{"formula": "ordered Cd0.5Zn0.5Te", "sg": "P3m1, no. 156", "case": "-0.5% biaxial strain in the (0001) plane", "xc": "r²SCAN0", "calculated electronic band gap [eV]": 2.49}
{"formula": "Co3NiGeSi3", "sg": "Pm, no. 6", "xc": "SevenNet-l3i5 (machine-learned potential)", "remark": "doubtful: it relaxed to a cell whose proportions differ from the given one's by over 8%", "G_Hill [GPa]": 59.94, "polycrystalline Young's modulus (Hill) [GPa]": 160.7, "Poisson's ratio νH in the Hill approximation": 0.341, "longitudinal acoustic velocity (polycrystalline average) [km s⁻¹]": 6.087, "isotropic aggregate VS [km s⁻¹]": 2.991, "Debye characteristic temperature from elastic data [K]": 434.9}